First-principles data

At the PBE level, TiZrN2O (#9) shows a mean electron effective mass of 1.33 m_e.
At the PBEsol level, GaAlB2As4 (#111) shows a mean electron effective mass of 0.37 m_e.
According to PBE, Ga2In3P5 (#119) has a mean electron effective mass of 0.06 m_e.
At the LDA level, a freestanding sheet of SnGeS4 (#88) (2-layer slab) shows a mean electron effective mass of 0.24 m_e.
According to PBEsol, Al4GeO8 (#12) has a mean electron effective mass of 0.41 m_e.
According to GLLB-SC, Cd3TeSe2 (#36) has a mean electron effective mass of 0.09 m_e.
According to GLLB-SC, a freestanding sheet of HgSbS3 has a mean electron effective mass of 0.48 m_e.
At the PBEsol level, Sn2ZrGeO8 (#82) shows a mean electron effective mass of 0.28 m_e.
According to LDA, a sheet of Ge4NF4Cl (Cm) (1 layer) has a mean electron effective mass of 2.19 m_e.
At the r2SCAN level, ZrHfO4 (#4) shows a mean electron effective mass of 1.55 m_e.
According to PBEsol, Li2TeO4 (Cmcm) has a mean electron effective mass of 0.53 m_e.
According to LDA, MoW3S8 (#8) has a mean electron effective mass of 0.60 m_e.
According to PBE, AgLi3F4 (#229) has a mean electron effective mass of 0.54 m_e.
At the rev-vdW-DF2 level, BAs (#156) shows a mean electron effective mass of 0.33 m_e.
At the PBE+D3(BJ) level, MoWS2Te2 (#8) (remark: doubtful) shows a mean electron effective mass of 0.48 m_e.
At the LDA level, In2ScGaAl4O12 (P1) shows a mean electron effective mass of 0.34 m_e.
At the r2SCAN level, Cd2HF3 (#224) shows a mean electron effective mass of 0.86 m_e.
According to PBE+D3(BJ), In4Se3S (Cm) has a mean electron effective mass of 0.09 m_e.
According to PBEsol, Al2In3P2As3 (#160) has a mean electron effective mass of 0.06 m_e.
According to PBE, BiPdRbCsAs (#38) has a mean electron effective mass of 0.25 m_e.
According to rVV10, a freestanding sheet of MoWO6 (#6) (2-layer slab) has a mean electron effective mass of 0.56 m_e.
According to r2SCAN, Ga6PN5 (P31m) has a mean electron effective mass of 0.17 m_e.
According to r2SCAN, Zn2CdHgSe4 (P-42m) has a mean electron effective mass of 0.07 m_e.
At the vdW-DF-cx level, Ni2MnCl6 (#12) (remark: doubtful) shows a mean electron effective mass of 2.51 m_e.